Q: What does HSE give for hydrogen in an interstitial position in carbon (C) [Fd-3m]?
A: The closest hydrogen–carbon distance, charge state +1 is 1.15 Å, the closest hydrogen–carbon distance, charge state 0 is 1.12 Å and the closest hydrogen–carbon distance, charge state -1 is 1.16 Å.

Q: What does r²SCAN give for hydrogen in an interstitial position in 3C-silicon carbide?
A: The closest hydrogen–carbon distance, charge state +1 is 1.11 Å and the closest hydrogen–silicon distance, charge state -1 is 1.80 Å.